Simulation summary

We ran DFT-r2SCAN on the (10-12) facet of In2Ca (P63/mmc, no. 194) (In-terminated, with In and 2 Ca beneath) and found that its mean of the two principal surface stresses (tension positive) is 0.5 N/m.

When a Te vacancy in ZnCd2MgTe4 (I-4, no. 82) (defect formation energy minimized over growth conditions) is calculated with r²SCAN+rVV10 with HSE06 band edges, the ΔHf (EF = E_VBM + Eg/2) is 1.83 eV.

We ran DFT-HSE06 on H at an interstitial site in IrYF6 (R-3, no. 148) and found that its (+/-) charge transition level above the VBM is 1.76 eV and its (+/-) charge transition level below the CBM is 2.74 eV.

When the (023) facet of Mg7Cu2O9 (P-1, no. 2) (Mg7Cu2O9-terminated, with Mg7Cu2O9 beneath) is calculated with DFT-r2SCAN, the μ_loc (topmost Cu atoms) is 0.64 μB.

We ran DFT-r2SCAN on the (210) facet of NaCl (NaCl-terminated, with NaCl beneath, from the bulk band edges) and found that its electron affinity χ is 1.06 eV. Experimentally, NaCl (rock salt, Fm-3m) has an electron affinity of 0.5 eV (single crystal, from lowering of Na work function at Na colloids in NaCl, photoconductivity versus photoemission threshold).

We ran DFT-r2SCAN on a random mixed crystal of IrAl1−xScx (x = 0.5) (Pm-3m, no. 221) and found that its ΔHf is -1.06 eV atom⁻¹.

When the (10-11) surface of NiPt2O6 (P-31m) (ending in O over O and Pt) is calculated with DFT-r2SCAN, the surface energy per unit area is 1.19 J/m2.

When the Mg–Ta complex (Mg_Hf–Ta_Hf) in monoclinic HfO2 is calculated with DFT-HSE06 (remark: the host may rearrange around Mg_Hf–Ta_Hf(+1); the host may rearrange around Mg_Hf(+2)), the binding energy Eb (> 0 is attractive) for Fermi level at the host's own trapped hole's level is -0.36 eV.

When C on the Sb site in ordered AlSb0.5As0.5 (P-4m2, no. 115) is calculated with DFT-HSE06, the (0/-) charge transition level above the VBM is 0.05 eV and the (0/-) charge transition level below the CBM is 1.34 eV.

When the (10-1) facet of RuGaCa2O6 (P21/c, no. 14) (terminated by half a plane of O, with half a plane of O and O beneath, from the bulk band edges) is calculated with DFT-HSE06, the ionization potential (IP) is 7.13 eV.

We ran r²SCAN with HSE06 band edges on C on the O site in Cs2I4O11 (P21/c, no. 14) (4e site (0.06, 0.75, 0.72)) and found that its number of unpaired electrons (q = +4) is 0.00, its number of unpaired electrons (q = +2) is 0.00, its number of unpaired electrons (q = +1) is 1, its number of unpaired electrons (q = 0) is 0.00, its number of unpaired electrons (q = -1) is 1 and its number of unpaired electrons (q = -2) is 0.00.

We ran r²SCAN+rVV10 with HSE06 band edges on N on the O site in AgCsO (I4/mmm, no. 139) and found that its (0/-) charge transition level above the VBM is 2.30 eV and its (0/-) charge transition level below the CBM is 0.45 eV.